Relaxed structures from a DFT study of the step La-O-H* + HfCl4 → La-O-HfCl3* + HCl (earlier: LaCp3 binds at O-H and loses Cp as CpH, then H2O replaces the grafted group's Cp with OH, releasing CpH (twice)) on α-cristobalite SiO2(101) with 4.9 single silanols per nm²

They can include metastable forms, forms that only their symmetry keeps from distorting, and reference structures, such as a clean host or a free molecule. Many lattices were held, and may come from another functional. Learned potentials proposed many of the starting structures, and made any amorphous part.

A slab (17 H, 1 La, 66 O and 32 Si atoms), relaxed in r2SCAN+rVV10 with the first 40 atoms held:
116
Lattice="12.8567 0 0 -2.0524 12.6918 0 0 0 22" pbc="T T F"
H 7.08 2.814 4.75
H 3.353 5.987 4.75
H -0.375 9.16 4.75
H 8.755 12.333 4.75
H 1.73 0.184 5.224
H 10.859 3.357 5.224
H 7.132 6.53 5.224
H 3.405 9.703 5.224
O 5.86 1.102 6.082
Si 6.589 2.542 6.105
O 2.133 4.275 6.082
Si 2.862 5.715 6.105
O 11.262 7.448 6.082
Si -0.866 8.888 6.105
O 7.535 10.621 6.082
Si 8.264 12.061 6.105
O 9.266 0.518 6.524
O 5.539 3.691 6.524
O 1.812 6.864 6.524
O 10.942 10.037 6.524
Si 2.254 0.294 6.593
O 0 2.816 6.648
Si 11.383 3.467 6.593
O 9.129 5.989 6.648
Si 7.656 6.64 6.593
O 5.402 9.162 6.648
Si 3.929 9.813 6.593
O 1.675 12.335 6.648
O 2.383 1.84 7.04
O 11.512 5.013 7.04
O 7.785 8.186 7.04
O 4.058 11.358 7.04
Si 5.232 0.017 7.095
Si 1.505 3.19 7.095
Si 10.634 6.363 7.095
Si 6.907 9.536 7.095
O 7.806 2.577 7.164
O 4.078 5.75 7.164
O 0.351 8.923 7.164
O 9.48 12.096 7.164
Si 9.106 1.721 7.601
O 10.41 2.674 7.619
Si 5.38 4.897 7.594
O 6.682 5.852 7.614
Si 1.649 8.061 7.604
O 2.953 9.019 7.616
Si 10.777 11.239 7.598
O -0.774 12.19 7.62
O 5.269 0.632 8.59
O 1.543 3.78 8.598
O 10.667 7.005 8.573
O 6.92 10.189 8.579
O 8.909 1.156 9.105
O 5.194 4.329 9.086
O 1.454 7.443 9.081
O 10.528 10.671 9.09
Si 4.567 0.422 10.028
O 9.256 5.295 9.984
Si 10.031 6.717 10.019
O 5.482 8.496 9.959
Si 6.278 9.899 10.027
O 1.742 11.698 10.038
O 0.095 2.152 10.087
Si 0.922 3.554 10.069
O 3.615 1.673 10.359
O -0.099 4.774 10.37
O 8.972 7.891 10.373
O 5.257 11.086 10.447
Si 9.421 1.333 10.631
Si 5.704 4.537 10.605
Si 1.967 7.671 10.603
Si 11.096 10.819 10.597
O -0.303 10.163 10.707
O 10.881 0.676 10.83
O 7.17 3.877 10.798
O 3.44 7.03 10.809
O 2.101 9.238 10.928
O 5.878 6.106 10.991
O 9.549 2.885 11.067
Si 8.705 4.26 11.108
O 11.191 6.742 11.14
Si 4.968 7.441 11.085
O 7.451 9.872 11.146
Si 1.217 10.588 11.133
O -1.655 12.367 11.062
O 5.735 0.421 11.186
Si 12.422 1.058 11.154
O 2.055 3.555 11.215
Si -0.326 5.9 11.515
Si 8.796 9.042 11.491
Si 5.03 12.27 11.515
O 8.356 0.562 11.583
Si 3.426 2.748 11.597
O 4.65 3.826 11.57
O 0.939 6.899 11.59
O 10.065 10.031 11.581
O 8.963 4.898 12.59
O 5.138 8.142 12.553
O 1.326 11.137 12.61
O -0.218 1.59 12.683
H -0.193 2.54 12.849
H 8.644 5.794 12.753
O 8.563 8.278 12.925
O 3.403 2.026 12.998
O -0.565 5.174 12.954
H 5.992 8.01 12.98
O 4.683 11.69 13.014
H 11.362 5.08 13.194
H 4.879 10.763 13.194
H -0.383 11.839 13.539
H 9.046 8.616 13.683
H 1.112 0.557 13.805
La 4.243 0.129 13.903
O -0.395 12.547 14.203
O 2.698 12.653 15.977
H 2.754 12.606 16.931

A slab (17 H, 1 La, 66 O and 32 Si atoms), relaxed in rev-vdW-DF2 with the first 40 atoms held:
116
Lattice="12.8567 0 0 -2.0524 12.6918 0 0 0 22" pbc="T T F"
H 7.08 2.814 4.75
H 3.353 5.987 4.75
H -0.375 9.16 4.75
H 8.755 12.333 4.75
H 1.73 0.184 5.224
H 10.859 3.357 5.224
H 7.132 6.53 5.224
H 3.405 9.703 5.224
O 5.86 1.102 6.082
Si 6.589 2.542 6.105
O 2.133 4.275 6.082
Si 2.862 5.715 6.105
O 11.262 7.448 6.082
Si -0.866 8.888 6.105
O 7.535 10.621 6.082
Si 8.264 12.061 6.105
O 9.266 0.518 6.524
O 5.539 3.691 6.524
O 1.812 6.864 6.524
O 10.942 10.037 6.524
Si 2.254 0.294 6.593
O 0 2.816 6.648
Si 11.383 3.467 6.593
O 9.129 5.989 6.648
Si 7.656 6.64 6.593
O 5.402 9.162 6.648
Si 3.929 9.813 6.593
O 1.675 12.335 6.648
O 2.383 1.84 7.04
O 11.512 5.013 7.04
O 7.785 8.186 7.04
O 4.058 11.358 7.04
Si 5.232 0.017 7.095
Si 1.505 3.19 7.095
Si 10.634 6.363 7.095
Si 6.907 9.536 7.095
O 7.806 2.577 7.164
O 4.078 5.75 7.164
O 0.351 8.923 7.164
O 9.48 12.096 7.164
Si 9.107 1.716 7.623
O 10.419 2.675 7.65
Si 5.381 4.892 7.616
O 6.692 5.853 7.646
Si 1.65 8.056 7.626
O 2.962 9.019 7.646
Si 10.778 11.234 7.62
O -0.765 12.191 7.651
O 5.269 0.64 8.604
O 1.549 3.791 8.609
O 10.669 7.015 8.585
O 6.925 10.198 8.59
O 8.893 1.14 9.134
O 5.182 4.312 9.115
O 1.441 7.427 9.112
O 10.51 10.654 9.117
O 9.259 5.279 10.003
Si 10.024 6.72 10.039
O 5.483 8.481 9.977
Si 6.27 9.903 10.044
Si 4.558 0.424 10.051
O 0.096 2.136 10.1
Si 0.916 3.557 10.087
O 1.744 11.68 10.061
O 3.585 1.674 10.383
O -0.13 4.775 10.379
O 8.94 7.891 10.389
O 5.224 11.088 10.454
Si 5.716 4.515 10.641
Si 1.976 7.644 10.643
Si 11.106 10.794 10.629
Si 9.431 1.307 10.666
O -0.293 10.105 10.718
O 10.892 0.62 10.847
O 7.183 3.823 10.824
O 3.452 6.975 10.834
O 5.924 6.093 11.033
O 2.143 9.219 10.979
O 9.593 2.866 11.112
Si 8.72 4.239 11.146
Si 4.982 7.421 11.122
O -1.611 12.349 11.103
O 5.723 0.442 11.232
Si 12.435 1.037 11.187
O 11.181 6.767 11.181
O 7.439 9.899 11.186
Si 1.224 10.565 11.171
O 2.041 3.58 11.257
Si 8.78 9.039 11.53
O 8.362 0.546 11.642
Si 3.411 2.747 11.643
O 4.656 3.82 11.629
Si -0.343 5.89 11.556
O 10.071 10.018 11.64
Si 5.014 12.262 11.555
O 0.945 6.879 11.651
O 8.972 4.884 12.641
O 5.137 8.135 12.601
O -0.22 1.576 12.73
O 1.307 11.121 12.66
H 8.627 5.782 12.806
H -0.226 2.537 12.897
O -0.602 5.138 12.993
H 5.996 7.997 13.04
O 8.528 8.257 12.969
O 3.381 2.014 13.052
O 4.653 11.659 13.058
H 11.309 5.05 13.219
H 4.839 10.715 13.218
H -0.409 11.798 13.619
H 9.014 8.594 13.739
H 1.076 0.53 13.884
La 4.22 0.116 13.962
O -0.42 12.517 14.287
O 2.688 12.674 16.04
H 2.744 12.618 17.005

A slab (17 H, 1 La, 66 O and 32 Si atoms), relaxed in PBEsol with the first 40 atoms held:
116
Lattice="12.8567 0 0 -2.0524 12.6918 0 0 0 22" pbc="T T F"
H 7.08 2.814 4.75
H 3.353 5.987 4.75
H -0.375 9.16 4.75
H 8.755 12.333 4.75
H 1.73 0.184 5.224
H 10.859 3.357 5.224
H 7.132 6.53 5.224
H 3.405 9.703 5.224
O 5.86 1.102 6.082
Si 6.589 2.542 6.105
O 2.133 4.275 6.082
Si 2.862 5.715 6.105
O 11.262 7.448 6.082
Si -0.866 8.888 6.105
O 7.535 10.621 6.082
Si 8.264 12.061 6.105
O 9.266 0.518 6.524
O 5.539 3.691 6.524
O 1.812 6.864 6.524
O 10.942 10.037 6.524
Si 2.254 0.294 6.593
O 0 2.816 6.648
Si 11.383 3.467 6.593
O 9.129 5.989 6.648
Si 7.656 6.64 6.593
O 5.402 9.162 6.648
Si 3.929 9.813 6.593
O 1.675 12.335 6.648
O 2.383 1.84 7.04
O 11.512 5.013 7.04
O 7.785 8.186 7.04
O 4.058 11.358 7.04
Si 5.232 0.017 7.095
Si 1.505 3.19 7.095
Si 10.634 6.363 7.095
Si 6.907 9.536 7.095
O 7.806 2.577 7.164
O 4.078 5.75 7.164
O 0.351 8.923 7.164
O 9.48 12.096 7.164
Si 9.109 1.719 7.618
O 10.417 2.675 7.638
Si 5.384 4.896 7.61
O 6.69 5.855 7.633
Si 1.652 8.059 7.622
O 2.959 9.021 7.634
Si 10.779 11.237 7.613
O -0.767 12.191 7.639
O 5.263 0.622 8.606
O 1.541 3.77 8.614
O 10.669 7.006 8.583
O 6.92 10.186 8.591
O 8.911 1.166 9.138
O 5.206 4.334 9.116
O 1.458 7.454 9.116
O 10.517 10.669 9.112
O 9.249 5.287 10.004
Si 10.025 6.716 10.034
O 5.449 8.505 9.982
Si 6.266 9.904 10.045
Si 4.56 0.427 10.056
O 0.076 2.153 10.13
Si 0.918 3.554 10.096
O 1.721 11.703 10.088
O 3.612 1.695 10.376
O -0.104 4.788 10.381
O 8.95 7.89 10.378
O 5.248 11.105 10.458
Si 5.705 4.558 10.648
Si 11.083 10.813 10.63
Si 9.415 1.34 10.678
Si 1.956 7.679 10.655
O -0.316 10.139 10.742
O 10.873 0.667 10.897
O 7.169 3.885 10.877
O 3.429 7.027 10.886
O 5.89 6.131 11.037
O 2.102 9.249 10.999
O 9.557 2.893 11.133
Si 4.962 7.462 11.142
O -1.651 12.362 11.106
O 5.724 0.439 11.227
Si 12.421 1.057 11.215
Si 8.713 4.276 11.169
O 11.18 6.762 11.169
O 7.432 9.876 11.183
Si 1.195 10.595 11.193
O 2.043 3.564 11.26
Si 8.779 9.03 11.518
O 8.346 0.572 11.64
Si 3.426 2.757 11.634
O 4.638 3.857 11.618
Si -0.343 5.897 11.551
O 0.925 6.903 11.649
O 10.05 10.026 11.627
Si 5.017 12.272 11.556
O 9.01 4.934 12.645
O 5.154 8.174 12.613
O 1.279 11.147 12.682
O -0.19 1.572 12.755
H 8.704 5.851 12.792
H -0.169 2.534 12.922
O 3.418 2.029 13.043
O -0.616 5.153 12.984
H 6.044 8.068 12.997
O 8.537 8.241 12.951
O 4.66 11.67 13.054
H 11.284 5.057 13.173
H 4.825 10.717 13.192
H -0.29 11.838 13.553
H 9.008 8.597 13.722
H 1.097 0.539 13.815
La 4.221 0.143 13.955
O -0.383 12.545 14.235
O 4.705 0.025 16.02
H 2.678 12.677 16.987

A slab (3 Cl, 16 H, 1 Hf, 1 La, 66 O and 32 Si atoms), relaxed in r2SCAN+rVV10 with the first 40 atoms held:
119
Lattice="12.8567 0 0 -2.0524 12.6918 0 0 0 21" pbc="T T F"
H 7.08 2.814 4.75
H 3.353 5.987 4.75
H -0.375 9.16 4.75
H 8.755 12.333 4.75
H 1.73 0.184 5.224
H 10.859 3.357 5.224
H 7.132 6.53 5.224
H 3.405 9.703 5.224
O 5.86 1.102 6.082
Si 6.589 2.542 6.105
O 2.133 4.275 6.082
Si 2.862 5.715 6.105
O 11.262 7.448 6.082
Si -0.866 8.888 6.105
O 7.535 10.621 6.082
Si 8.264 12.061 6.105
O 9.266 0.518 6.524
O 5.539 3.691 6.524
O 1.812 6.864 6.524
O 10.942 10.037 6.524
Si 2.254 0.294 6.593
O 0 2.816 6.648
Si 11.383 3.467 6.593
O 9.129 5.989 6.648
Si 7.656 6.64 6.593
O 5.402 9.162 6.648
Si 3.929 9.813 6.593
O 1.675 12.335 6.648
O 2.383 1.84 7.04
O 11.512 5.013 7.04
O 7.785 8.186 7.04
O 4.058 11.358 7.04
Si 5.232 0.017 7.095
Si 1.505 3.19 7.095
Si 10.634 6.363 7.095
Si 6.907 9.536 7.095
O 7.806 2.577 7.164
O 4.078 5.75 7.164
O 0.351 8.923 7.164
O 9.48 12.096 7.164
Si 9.109 1.72 7.591
O 10.404 2.683 7.617
Si 5.376 4.894 7.594
O 6.683 5.846 7.618
Si 1.649 8.065 7.606
O 2.956 9.017 7.617
Si 10.782 11.238 7.603
O -0.773 12.194 7.614
O 5.287 0.645 8.581
O 1.553 3.837 8.574
O 10.595 6.937 8.604
O 6.917 10.19 8.576
O 8.94 1.103 9.071
O 5.163 4.3 9.073
O 1.428 7.515 9.11
O 10.608 10.655 9.098
Si 4.593 0.431 10.017
O 0.07 2.193 9.955
Si 0.889 3.591 10.022
O 5.518 8.528 10.027
Si 6.301 9.939 10.042
O 1.788 11.689 10.014
Si 10.031 6.818 10.11
O 3.606 1.657 10.328
O 9.22 5.428 10.332
O -0.114 4.816 10.352
O 9.043 8.055 10.405
O 5.238 11.107 10.424
Si 9.471 1.323 10.582
Si 5.651 4.514 10.596
Si 1.97 7.684 10.629
Si -1.722 10.892 10.615
O 3.446 7.042 10.749
O 10.935 0.712 10.829
O 7.12 3.853 10.778
O -0.266 10.23 10.84
O 9.56 2.901 10.92
O -1.556 12.466 10.937
O 5.836 6.079 10.957
Si 12.476 1.12 11.087
O 11.273 6.876 11.134
Si 4.973 7.436 11.086
O 2.1 9.243 11.056
Si 1.271 10.63 11.135
O 5.765 0.441 11.167
O 2.01 3.547 11.183
Si 8.634 4.188 11.161
O 7.47 9.992 11.15
O 8.426 0.554 11.536
Si -0.329 5.93 11.513
Si 5.082 12.305 11.49
Si 3.366 2.725 11.557
O 4.595 3.799 11.564
O 0.981 6.879 11.622
Si 8.818 9.183 11.558
O 10.077 10.191 11.609
O 1.536 11.402 12.537
O -0.183 1.773 12.564
O 5.165 8.114 12.558
O 8.648 4.489 12.809
H 0.701 1.691 12.946
O 3.276 1.957 12.942
O -0.736 5.209 12.911
O 8.676 8.527 13.027
O 4.796 11.754 13.012
H -0.342 4.352 13.11
H 9.523 4.699 13.178
H 7.849 8.089 13.249
H 4.789 10.803 13.172
O 6.736 2.164 13.333
H 5.183 7.491 13.298
H 1.594 11.068 13.475
La 4.939 0.735 13.896
Cl 6.129 5.618 14.37
Hf 7.296 3.508 14.45
O 2.199 11.596 14.984
Cl 9.383 3.104 15.48
H 2.135 11.025 15.751
Cl 5.815 2.566 16.166

A slab (3 Cl, 16 H, 1 Hf, 1 La, 66 O and 32 Si atoms), relaxed in rev-vdW-DF2 with the first 40 atoms held:
119
Lattice="12.8567 0 0 -2.0524 12.6918 0 0 0 21" pbc="T T F"
H 7.08 2.814 4.75
H 3.353 5.987 4.75
H -0.375 9.16 4.75
H 8.755 12.333 4.75
H 1.73 0.184 5.224
H 10.859 3.357 5.224
H 7.132 6.53 5.224
H 3.405 9.703 5.224
O 5.86 1.102 6.082
Si 6.589 2.542 6.105
O 2.133 4.275 6.082
Si 2.862 5.715 6.105
O 11.262 7.448 6.082
Si -0.866 8.888 6.105
O 7.535 10.621 6.082
Si 8.264 12.061 6.105
O 9.266 0.518 6.524
O 5.539 3.691 6.524
O 1.812 6.864 6.524
O 10.942 10.037 6.524
Si 2.254 0.294 6.593
O 0 2.816 6.648
Si 11.383 3.467 6.593
O 9.129 5.989 6.648
Si 7.656 6.64 6.593
O 5.402 9.162 6.648
Si 3.929 9.813 6.593
O 1.675 12.335 6.648
O 2.383 1.84 7.04
O 11.512 5.013 7.04
O 7.785 8.186 7.04
O 4.058 11.358 7.04
Si 5.232 0.017 7.095
Si 1.505 3.19 7.095
Si 10.634 6.363 7.095
Si 6.907 9.536 7.095
O 7.806 2.577 7.164
O 4.078 5.75 7.164
O 0.351 8.923 7.164
O 9.48 12.096 7.164
Si 9.11 1.716 7.612
O 10.413 2.685 7.649
Si 5.377 4.889 7.615
O 6.693 5.846 7.65
Si 1.65 8.06 7.628
O 2.965 9.018 7.649
Si 10.783 11.234 7.624
O -0.763 12.195 7.646
O 5.288 0.651 8.595
O 1.555 3.848 8.584
O 10.599 6.952 8.615
O 6.923 10.194 8.59
O 8.929 1.085 9.1
O 5.146 4.282 9.1
O 1.415 7.498 9.139
O 10.593 10.636 9.125
Si 4.583 0.428 10.039
O 0.076 2.172 9.973
Si 0.879 3.593 10.039
O 5.515 8.508 10.048
O 1.79 11.666 10.034
Si 10.017 6.821 10.126
Si 6.293 9.936 10.063
O 3.572 1.653 10.348
O 9.214 5.411 10.333
O -0.154 4.812 10.361
O 9.005 8.054 10.424
O 5.207 11.105 10.434
Si 9.485 1.298 10.617
Si 5.662 4.485 10.629
Si -1.712 10.863 10.648
Si 1.977 7.654 10.668
O 7.133 3.789 10.793
O 3.454 6.98 10.774
O 10.952 0.655 10.856
O -0.257 10.164 10.858
O 9.609 2.885 10.964
O 5.883 6.056 11.004
O -1.506 12.444 10.978
Si 12.497 1.096 11.124
Si 4.984 7.408 11.125
O 2.142 9.219 11.108
O 5.751 0.457 11.212
O 1.999 3.579 11.219
Si 8.648 4.166 11.193
O 11.255 6.896 11.175
O 7.453 10.013 11.199
Si 1.28 10.604 11.174
Si 5.071 12.296 11.528
O 8.433 0.54 11.592
Si 3.347 2.722 11.598
O 4.602 3.783 11.621
Si -0.354 5.918 11.55
Si 8.801 9.176 11.606
O 0.978 6.855 11.679
O 10.08 10.177 11.666
O -0.171 1.761 12.612
O 5.163 8.093 12.611
O 1.522 11.394 12.582
O 8.65 4.487 12.851
O -0.79 5.177 12.947
H 0.722 1.669 13.001
O 3.239 1.944 12.991
H -0.397 4.306 13.138
O 8.659 8.509 13.084
O 4.772 11.73 13.058
H 9.535 4.717 13.215
H 4.783 10.767 13.211
H 7.819 8.072 13.304
O 6.718 2.157 13.398
H 5.195 7.453 13.352
H 1.556 11.063 13.537
La 4.92 0.728 13.942
Hf 7.299 3.492 14.532
Cl 6.148 5.622 14.487
O 2.135 11.611 15.049
Cl 9.4 3.059 15.534
H 2.042 11.048 15.832
Cl 5.808 2.531 16.237

A slab (3 Cl, 16 H, 1 Hf, 1 La, 66 O and 32 Si atoms), relaxed in PBEsol with the first 40 atoms held:
119
Lattice="12.8567 0 0 -2.0524 12.6918 0 0 0 21" pbc="T T F"
H 7.08 2.814 4.75
H 3.353 5.987 4.75
H -0.375 9.16 4.75
H 8.755 12.333 4.75
H 1.73 0.184 5.224
H 10.859 3.357 5.224
H 7.132 6.53 5.224
H 3.405 9.703 5.224
O 5.86 1.102 6.082
Si 6.589 2.542 6.105
O 2.133 4.275 6.082
Si 2.862 5.715 6.105
O 11.262 7.448 6.082
Si -0.866 8.888 6.105
O 7.535 10.621 6.082
Si 8.264 12.061 6.105
O 9.266 0.518 6.524
O 5.539 3.691 6.524
O 1.812 6.864 6.524
O 10.942 10.037 6.524
Si 2.254 0.294 6.593
O 0 2.816 6.648
Si 11.383 3.467 6.593
O 9.129 5.989 6.648
Si 7.656 6.64 6.593
O 5.402 9.162 6.648
Si 3.929 9.813 6.593
O 1.675 12.335 6.648
O 2.383 1.84 7.04
O 11.512 5.013 7.04
O 7.785 8.186 7.04
O 4.058 11.358 7.04
Si 5.232 0.017 7.095
Si 1.505 3.19 7.095
Si 10.634 6.363 7.095
Si 6.907 9.536 7.095
O 7.806 2.577 7.164
O 4.078 5.75 7.164
O 0.351 8.923 7.164
O 9.48 12.096 7.164
Si 9.113 1.72 7.608
O 10.411 2.687 7.637
Si 5.377 4.893 7.602
O 6.691 5.845 7.64
Si 1.654 8.064 7.625
O 2.965 9.019 7.634
Si 10.787 11.236 7.624
O -0.768 12.2 7.632
O 5.293 0.647 8.59
O 1.553 3.84 8.582
O 10.564 6.886 8.639
O 6.917 10.19 8.584
O 8.953 1.123 9.111
O 5.126 4.294 9.082
O 1.454 7.526 9.144
O 10.635 10.663 9.137
Si 4.567 0.427 10.019
O 0.014 2.227 9.973
Si 0.864 3.615 10.029
O 1.755 11.692 10.031
O 5.535 8.549 10.11
Si 6.311 9.97 10.066
Si 10.022 6.83 10.169
O 3.593 1.682 10.315
O -0.119 4.866 10.345
O 9.063 8.11 10.43
O 5.237 11.148 10.422
O 9.161 5.479 10.497
Si 9.459 1.357 10.638
Si 5.626 4.509 10.606
Si 1.986 7.733 10.677
Si -1.696 10.921 10.667
O 7.084 3.802 10.774
O 3.461 7.067 10.839
O 10.917 0.735 10.939
O 9.556 2.94 10.997
O 5.859 6.07 10.978
O -0.251 10.26 10.956
O -1.548 12.511 10.97
Si 12.47 1.16 11.141
O 2.131 9.289 11.103
O 5.725 0.443 11.201
O 1.978 3.564 11.208
O 11.276 6.902 11.19
Si 5.002 7.437 11.163
O 7.486 10.074 11.173
Si 8.568 4.19 11.254
Si 1.298 10.693 11.266
Si -0.311 5.951 11.55
Si 5.061 12.322 11.52
O 8.392 0.602 11.597
Si 3.341 2.734 11.558
O 4.564 3.819 11.603
Si 8.822 9.233 11.595
O 0.988 6.921 11.673
O 10.088 10.238 11.678
O -0.137 1.831 12.616
O 5.27 8.044 12.668
O 1.603 11.402 12.672
H 0.791 1.781 12.927
O 3.225 1.938 12.944
O 8.43 4.392 12.925
H -0.341 4.271 13.037
O -0.662 5.189 12.95
O 4.774 11.71 13.036
O 8.599 8.573 13.065
H 4.758 10.736 13.104
H 7.68 8.304 13.244
O 6.492 2.005 13.36
H 9.271 4.587 13.392
H 5.272 7.35 13.366
La 4.755 0.546 13.77
H 1.405 11.03 14.267
Hf 6.984 3.369 14.5
Cl 5.793 5.451 14.484
O 1.69 11.387 15.174
Cl 9.028 3.048 15.625
H 1.153 10.994 15.878
Cl 5.506 2.334 16.143
